Simulation summary

When trigonal Ta2MoAl8Ni (P3m1, trigonal) is calculated with TM (remark: doubtful: it includes the strain energy of another functional's geometry), the E_f is -0.27 eV/atom.
We ran HSE06 on orthorhombic LaPtAl (Pnma, orthorhombic) (remark: doubtful: it includes the strain energy of another functional's geometry) and found that its E_f is -1.18 eV/atom.
We ran r2SCAN on cubic Ra2CaSeO6 (Fm-3m, cubic) and found that its E_f is -2.33 eV/atom.
When CoPtSe4 (C2/m) is calculated with r2SCAN+rVV10, the E_f is -0.38 eV/atom.
When triclinic Au3Sn3Bi2Sb (P1, triclinic) is calculated with MACE-MPA-0 (machine-learned potential), the E_f is -0.05 eV/atom.
When trigonal CaMgTeSO8 (P3m1, trigonal) is calculated with MACE-MPA-0+D3(BJ) (machine-learned potential), the E_f is -1.96 eV/atom.
When hexagonal Zr3Ti3Ge2Si (P-62m, hexagonal) is calculated with PET-MAD-S 1.6 (machine-learned potential), the E_f is -0.84 eV/atom.
When rhombohedral Hf2Ti2VN5 (R-3m, rhombohedral) is calculated with MACE-MPA-0 (machine-learned potential), the E_f is -1.63 eV/atom.
When monoclinic ordered NbAs0.5P0.5 (C2, monoclinic) is calculated with r2SCAN, the E_f is -0.94 eV/atom.
We ran LDA on tetragonal HfNb5B4 (P4/m, tetragonal) (remark: doubtful: it includes the strain energy of another functional's geometry) and found that its E_f is -0.63 eV/atom.
We ran BEEF-vdW on TiTa4Mo5 (P4/mmm) (remark: doubtful: it includes the strain energy of another functional's geometry) and found that its E_f is -0.15 eV/atom.
When YSeF (P-6m2) is calculated with r2SCAN, the E_f is -3.20 eV/atom.
When monoclinic LaAlOSe2 (C2/m, monoclinic) is calculated with MACE-MPA-0 (machine-learned potential), the E_f is -2.08 eV/atom.
We ran PBEsol on rhombohedral LaScTiRuO6 (R3, rhombohedral) and found that its E_f is -2.76 eV/atom.
When orthorhombic W2MoVO8 (Cmm2, orthorhombic) is calculated with r2SCAN, the E_f is -2.23 eV/atom.
We ran BEEF-vdW on PtGe2 (Pnnm) (remark: doubtful: it includes the strain energy of another functional's geometry) and found that its E_f is -0.26 eV/atom.
When Hf2RhAu3 (P4mm) is calculated with HSE06 (remark: doubtful: it includes the strain energy of another functional's geometry), the E_f is -0.74 eV/atom.
We ran OFR2 on orthorhombic BaSO4 (Pnma, orthorhombic) (remark: doubtful: it includes the strain energy of another functional's geometry) and found that its E_f is -2.28 eV/atom. Measurements on it find a formation enthalpy of -1473.2 kJ/mol (298 K).
We ran r2SCAN+D3(BJ)-ATM on monoclinic Rh5Cu (C2/m, monoclinic) and found that its E_f is 0.06 eV/atom.
We ran PBEsol on tetragonal La5AgZn4 (P4/mmm, tetragonal) and found that its E_f is -0.27 eV/atom.
We ran r2SCAN on CdAl4SbAsP2Se (Pm) and found that its E_f is -0.58 eV/atom.
We ran HSE06 on monoclinic Mn5Fe7Co2Ge2 (Pm, monoclinic) (remark: doubtful: it includes the strain energy of another functional's geometry) and found that its E_f is 0.05 eV/atom.
When rhombohedral CoPtGe4 (R-3m, rhombohedral) is calculated with r2SCAN+rVV10, the E_f is -0.17 eV/atom.
We ran r2SCAN on monoclinic La2PdNiCu (P21/m, monoclinic) and found that its E_f is -0.44 eV/atom.
When alpha-VIr (Cmmm) is calculated with PET-OMat-S (machine-learned potential), the E_f is -0.52 eV/atom.
When trigonal HfTi2MoN4 (P-3m1, trigonal) is calculated with HSE06 (remark: doubtful: it includes the strain energy of another functional's geometry), the E_f is -1.18 eV/atom.
We ran AM05 on tetragonal ZrRu2Ge2 (I4/mmm, tetragonal) (remark: doubtful: it includes the strain energy of another functional's geometry) and found that its E_f is -0.46 eV/atom.
When In2Ga2AlAs5 (I-4m2) is calculated with PBEsol, the E_f is -0.27 eV/atom.
We ran PET-OMAD-S (machine-learned potential) on monoclinic Pb8Sn2Se6Te3S (Pm, monoclinic) and found that its E_f is -0.46 eV/atom.
We ran HSE06 on tetragonal YFe4Si2 (P42/mnm, tetragonal) (remark: doubtful: it includes the strain energy of another functional's geometry) and found that its E_f is -0.17 eV/atom.
We ran PBEsol on SbVO4 (I41/a) and found that its E_f is -1.91 eV/atom.
When trigonal NiRe2O8 (P-3m1, trigonal) is calculated with r2SCAN+rVV10, the E_f is -1.66 eV/atom.